Calculated properties

DFT (r2SCAN) run on Y3AuAl5 (P-62m) finished: formation energy = -0.7 eV per atom
r2SCAN+rVV10 run on LiReN2 (R-3m) finished: formation energy = -0.7 eV per atom
DFT (r2SCAN) run on NdOs2Si2 (I4/mmm) finished: formation energy = -0.8 eV per atom
hybrid DFT (HSE06) run on CaYCuS₃ (Cmcm) finished: formation energy = -1.8 eV per atom